MnCo₄Al₅ (space group #123), uniaxially strained by +0.75% along [100] / GGA-PBEsol / electronic density of states near the Fermi level (within about 0.2 eV): 0.477 states/eV per atom / DOS spin polarization near EF: -20.36 % / largest single-site spin moment (m_max): 1.922 μ_B / strain-induced change in total energy: 0.453 meV per atom / σ (uniaxial, tension positive): 1.683 GPa
YPd₅Al₂ (space group #139), 15 GPa / r²SCAN / electronic density of states near the Fermi level (within about 0.2 eV): 0.233 states/eV per atom
Co₂Pt₃Ni₃ (space group #6) / r²SCAN / electronic density of states near the Fermi level (within about 0.2 eV): 0.825 states/eV per atom / DOS spin polarization near EF: -70.18 % / largest single-site spin moment (m_max): 2.127 μ_B
PdAlF₆ (space group #12) / rev-vdW-DF2 (remark: doubtful: the average over energy may be far from the value at the Fermi level itself, and can even change the other way) / electronic density of states near the Fermi level (within about 0.2 eV): 0.716 states/eV per atom
Mn₆SiGeC₂ (space group #121), (001) biaxial strain, ε = +3% / BEEF-vdW / electronic density of states near the Fermi level (within about 0.2 eV): 0.685 states/eV per atom / DOS spin polarization near EF: -11.80 % / largest single-site spin moment (m_max): 2.786 μ_B
HfPdCu (space group #107) / MVS / electronic density of states near the Fermi level (within about 0.2 eV): 0.363 states/eV per atom / average Fermi velocity: 5.209 10⁵ m/s
Ru₂NiAl (space group #225), (001) biaxial strain, ε = +1% / WC / electronic density of states near the Fermi level (within about 0.2 eV): 1.151 states/eV per atom / average Fermi velocity: 2.711 10⁵ m/s
Ti2IrAl5 (space group C2/m) / r2SCAN+D3(BJ)-ATM / electronic density of states near the Fermi level (within about 0.2 eV): 0.472 states/eV per atom
LaAu₂Li₂ (space group #139), (001) biaxial strain, ε = -1.6% / GGA-PBEsol / electronic density of states near the Fermi level (within about 0.2 eV): 0.478 states/eV per atom / strain-induced change in total energy: 3.075 meV per atom / half-trace of the in-plane stress tensor (compression negative): -1.565 GPa
Sc2TiZnN (space group P4/mmm), -4.5% uniaxial strain along [001] / GGA-PBEsol / electronic density of states near the Fermi level (within about 0.2 eV): 0.677 states/eV per atom / strain-induced change in total energy: 30.23 meV per atom / σ (uniaxial, tension positive): -14.03 GPa
VNi₂Al (space group #123), (001) biaxial strain, ε = +2% / MS-PBEl / electronic density of states near the Fermi level (within about 0.2 eV): 0.931 states/eV per atom / average Fermi velocity: 3.227 10⁵ m/s / strain-induced change in total energy: 3.419 meV per atom / half-trace of the in-plane stress tensor (compression negative): 2.467 GPa
FeIr₄Si₂ (space group #166) / LDA / electronic density of states near the Fermi level (within about 0.2 eV): 0.591 states/eV per atom / DOS spin polarization near EF: -26.18 % / largest single-site spin moment (m_max): 2.570 μ_B
In3Ga2P2Bi3 (space group R3m) / GGA-PBEsol / electronic density of states near the Fermi level (within about 0.2 eV): 0.159 states/eV per atom
LuCo₂As₂ (space group #139) / r²SCAN / electronic density of states near the Fermi level (within about 0.2 eV): 0.302 states/eV per atom / DOS spin polarization near EF: 5.10 % / largest single-site spin moment (m_max): 0.916 μ_B / mL (most magnetic element): 0.036 μ_B
AgCuAu₂Sn₂ (space group #71), uniaxially strained by +2% along [100] / AM05 / electronic density of states near the Fermi level (within about 0.2 eV): 0.339 states/eV per atom / strain-induced change in total energy: 0.384 meV per atom / σ (uniaxial, tension positive): 0.303 GPa
Zr3MoRu2Si3 (space group Amm2), -0.5% uniaxial strain along [001] / optB88-vdW (remark: doubtful: the average over energy may be far from the value at the Fermi level itself, and can even change the other way) / electronic density of states near the Fermi level (within about 0.2 eV): 0.361 states/eV per atom
Ti₆CoPt (space group #139), (001) biaxial strain, ε = -1% / MS-PBEl (remark: doubtful: the average over energy may be far from the value at the Fermi level itself, and can even change the other way) / electronic density of states near the Fermi level (within about 0.2 eV): 1.170 states/eV per atom
ordered PbGe₀.₇₅Sn₀.₂₅ (space group #38), 1 GPa / rSCAN / electronic density of states near the Fermi level (within about 0.2 eV): 0.179 states/eV per atom
InBi (space group P4/nmm), +2.4% biaxial strain in the (110) plane / r2SCAN+D3(BJ) (remark: doubtful: the k-mesh, or the interpolation on it, may be too coarse) / electronic density of states near the Fermi level (within about 0.2 eV): 0.238 states/eV per atom / average Fermi velocity: 5.603 10⁵ m/s
Ag₃Al₅ (space group #8), (001) biaxial strain, ε = -1% / r²SCAN / electronic density of states near the Fermi level (within about 0.2 eV): 0.233 states/eV per atom / strain-induced change in total energy: 1.810 meV per atom / half-trace of the in-plane stress tensor (compression negative): -1.759 GPa
UAsTe (space group #129) / HSE (remark: doubtful: the cells may be in different spin or electronic states, so their differences needn't come from the stated change) / electronic density of states near the Fermi level (within about 0.2 eV): 0.406 states/eV per atom / DOS spin polarization near EF: 62.97 % / largest single-site spin moment (m_max): 2.539 μ_B [experiment: UAsTe (I4/mmm): ordered moment 1.29 μB (for U, neutron diffraction)]
PdZn₄ (space group #71) / BEEF-vdW / electronic density of states near the Fermi level (within about 0.2 eV): 0.301 states/eV per atom
ZnAl₅ (space group #65) / r2SCAN+SOC / electronic density of states near the Fermi level (within about 0.2 eV): 0.308 states/eV per atom
SrCu2GeSb2 (space group P-3m1), +1% biaxial strain in the (0001) plane / TM / electronic density of states near the Fermi level (within about 0.2 eV): 0.136 states/eV per atom